Computed values

Calculations on MnBa₂TeO₆ (Fm3̄m, #225) (+1.5% biaxial strain in the (001) plane, other dimensions held) with MACE-MPA-0 (machine-learned potential) (remark: not the ground state) yield a lowest optical phonon at the zone centre (negative if imaginary) of 90.10 cm⁻¹.

Calculations on Al₅As₄Sb (R3m, #160) with DFT (r2SCAN) yield a volume of 24.1 Å³ per atom.

With revTPSS, we obtain for GaLuRb₂Br₆ (R3̄, #148) (remark: doubtful: it includes the strain energy of another functional's geometry) a formation energy of -1.70 eV per atom.

Calculations on SnCu₂Te₃ (Imm2, #44) with DFT (PBEsol) (remark: without LO-TO splitting) yield a highest zone-center phonon of 184 cm⁻¹.

Calculations on SrCsH₂F (P4/mmm, #123) with hybrid DFT (HSE06) yield a calculated band gap of 3.77 eV.

With revTPSS, we obtain for AuCa₂O₂I (R3̄m, #166) a calculated smallest direct gap of 2.788 eV.

Calculations on CoPtNi₂ (P4/mmm, #123) with MACE-MPA-0 (machine-learned potential) yield an elastic constant C44 of 136.3 GPa, a Poisson's ratio (Hill average) of 0.288, a longitudinal speed of sound in a polycrystal of 5.306 km/s, a transverse speed of sound in a polycrystal of 2.894 km/s and an elastic Debye temperature of 416.2 K.

With DFT (r2SCAN), we obtain for B1 hafnium mononitride (+1.8% shear strain between [110] and [001]) a mean distance to the nearest neighbour of 2.263 Å, a shortest distance from Hf to its first shell of neighbours of 2.263 Å and a longest distance from Hf to its first shell of neighbours of 2.263 Å.